Formula; Symmetry; Case; Method; Result
La3Ir8Ag; R3m; biaxially strained by +1.5% in the (0001) plane; PBEsol; "electronic density of states near the Fermi level (within about 0.4 eV) 0.778 states/eV per atom; energy relative to the unstrained structure 8.591 meV/atom; half-trace of the in-plane stress tensor (compression negative) 4.978 GPa"
NaY2Zn8In; Pmm2; +1.6% uniaxial strain along [001], other dimensions held; PBE; "electronic density of states near the Fermi level (within about 0.4 eV) 0.486 states/eV per atom; energy relative to the unstrained structure 1.378 meV/atom; uniaxial stress (tension positive) 1.549 GPa"